First-principles data

Task: estimate the HSE06 ΔSCF on r2SCAN+rVV10 geometries result for a surface O atom (bonded to 2 Hf, and to Si of the adsorbate; accepting an H bond from O; 0.3 Å below the adsorbate-free surface's top heavy atom) beside intact adsorbed SiF4 on aminated m-HfO2(001) (3.8 μ-NH2 nm⁻², 3.8 μ-OH nm⁻²) (coverage 0.95 × 10¹⁴ cm⁻²) (remark: its lab check passed, but had no case like this; the surface is metastable, as it has a lower form).
Answer: O 1s binding energy (referenced to the vacuum level of the adsorbate-free surface, calibrated to one measured line) 535.78 eV and binding energy offset of the oxygen 1s photoemission peak from the substrate's own peak 1.09 eV

Q: What does PBEsol ΔSCF on r2SCAN+rVV10 geometries give for a surface O atom (bonded to 2 Si, and to Al of the adsorbate; 3.0 Å below the adsorbate-free surface's top heavy atom) beside the adsorbed product of the step O-H* + AlMe3 → O-AlMe2* + CH4 on dried amorphous SiO2 substrate with exposed, strained silicon sites and 1.4 × 10¹⁴ free OH groups per cm² (coverage 0.69 × 10¹⁴ cm⁻²) (remark: its lab check passed, but had no case like this; one small patch, and a learned potential made the glass; the surface is metastable, as it has a lower form; the product may have lower forms)?
A: The O 1s binding energy (referenced to the vacuum level of the adsorbate-free surface, calibrated to one measured line) is 538.81 eV and the binding energy offset of the oxygen 1s photoemission peak from the substrate's own peak is 0.64 eV.

Task: estimate the HSE06 ΔSCF on r2SCAN+rVV10 geometries result for an O atom (bonded to H and C, and to Al of the surface) of intact adsorbed MeOH on bare a-Al2O3 (coverage 0.90 × 10¹⁴ cm⁻²) (remark: one small patch, and a learned potential made the glass; at best metastable, as a reacted form is lower).
Answer: O 1s binding energy (referenced to the vacuum level of the adsorbate-free surface, calibrated to one measured line) 541.04 eV and binding energy offset of the oxygen 1s photoemission peak from the substrate's own peak 4.22 eV